PET-OMAD-S+D3(BJ) (machine-learned potential) run on Ba₂Sr₂SnGeS₈ (Pm, #6) (remark: without LO-TO splitting) finished: maximum zone-center phonon frequency (no LO-TO splitting) = 399 cm⁻¹